Calculated properties

| compound | space group | case | theory | remark | result |
|---|---|---|---|---|---|
| Al3P2As | P2_1 | Si dopant on a P site (SiP) (site 2 of 2), 1 out of 16 | HSE06 | doubtful: it includes the strain energy of another functional's geometry | substitution energy 3.08 eV |
| CsLaIn2Br6 | R3 | neutral native Cs interstitial (Cs_i), periodic cell with 30 atoms | PBEsol | - | net spin magnetisation per cell 1 μ_B; largest on-site spin moment 0.215 μ_B |
| La2NiGeO6 | C2/m | neutral Ni on the La site (NiLa), periodic cell with 30 atoms | r2SCAN | not the ground state | net spin magnetisation per cell 7 μ_B; largest on-site spin moment 1.663 μ_B |
| Al2AsBi(110) surface | I-42d | 6.4 Å thick layer | HSE12+SOC | - | electron affinity 4.60 eV |
| Al2SbAs | Cmmm | - | HSE06 | - | volume 27.3 Å3/atom |
| YbNiC2 | Amm2 | neutral C vacancy (VC), periodic cell with 32 atoms | PBEsol | 4f moments left out | density of states within about 0.4 eV of the Fermi energy 0.193 states/eV per atom; net spin magnetisation per cell 0.001 μ_B; largest on-site spin moment 0.000 μ_B |
| TiRuO3 | R-3 | neutral interstitial C (C_i), vs. pure elements, 40 atoms/cell | rev-vdW-DF2 | doubtful: it includes the strain energy of another functional's geometry | formation enthalpy 3.98 eV |
| CuAlGe | F-43m | neutral native Al interstitial (Al_i), vs. pure elements, 24 atoms/cell | MACE-MPA-0 (machine-learned potential) | - | formation enthalpy 1.86 eV |
| Rb2Ga2As2O | C2/m | - | HSE06 | - | conduction-band effective mass 0.27 m0 |
| CoCu | P3m1 | Fe dopant on a Co site (FeCo) (site 4 of 4), dopant: Fe, 25% | PBEsol+DMFT | - | maximum long-time d-shell magnetic moment in the paramagnetic phase 1.358 μ_B; maximum short-time (τ = 0) d-shell moment 2.200 μ_B |
| PtIn4 | P4/nbm | - | PET-OMat-S (machine-learned potential) | - | bulk modulus K 53 GPa |
| NbRu3 | I4/mmm | - | MS-B86bl | - | density of states within about 0.4 eV of the Fermi energy 1.040 states/eV per atom |